Computed values

## RuRh2Al3 (P4/mmm)
MACE-MPA-0 (machine-learned potential) results
shear modulus (Hill average): 125.2 GPa
Young's modulus (Hill average): 311.4 GPa
elastic constant C11: 370.6 GPa
elastic constant C12: 120.5 GPa
elastic constant C13: 112.7 GPa
elastic constant C33: 384.6 GPa

## Mg2RhAl3 (R-3m)
PET-MAD-S 1.6 (machine-learned potential) results
shear modulus (Hill average): 62.92 GPa
Young's modulus (Hill average): 152.1 GPa
elastic constant C11: 160.0 GPa
elastic constant C12: 46.52 GPa
elastic constant C13: 40.88 GPa
elastic constant C33: 211.9 GPa